DFT results

When Ir2 O7 V2 (Fd3̄m) is calculated with PBE+U, the a is 9.791 Å.
When SnSi4Ge5 (I-4) (-1% uniaxial strain along [001]) is calculated with r²SCAN, the a is 8.953 Å, the c-axis length is 5.599 Å, the mass density is 4.397 g/cm3, the mean nearest-neighbour (NN) spacing is 2.420 Å, the shortest center-to-vertex distance in the Si coordination polyhedron is 2.396 Å and the first-shell Si bond distance (max.) is 2.417 Å.